Simulation summary

Formula; Case; Method; Sn-Cl distance (breaking bond) [angstrom]; Breaking-bond Sn-Cl MBO; H-Si distance (breaking bond) [angstrom]; Breaking-bond H-Si MBO; d(Sn–Si) of the forming bond [angstrom]; Sn–Si Mayer bond order (forming bond)
saddle point for the gas-phase SnCl2 + SiH2Cl2 → Sn(SiHCl2)Cl + HCl silylation reaction; on the singlet surface; ωB97X-D3(BJ); 2.71; 0.49; 1.91; 0.30; 2.80; 0.55